Computed values

When the lead zirconium titanium oxide Pb3Zr2TiO9 [Cm] is calculated with r2SCAN meta-GGA, the heat of formation is -2.65 eV/atom. We ran r2SCAN meta-GGA on chalcopyrite BeGeN2 and found that its heat of formation is -0.76 eV/atom. We ran r2SCAN meta-GGA on the strontium ruthenium oxide SrRu3O9 [P21/m] and found that its heat of formation is -1.38 eV/atom. We ran r²SCAN+rVV10 on Ag2CdSiTeSe3 [Cm] and found that its heat of formation is -0.34 eV/atom.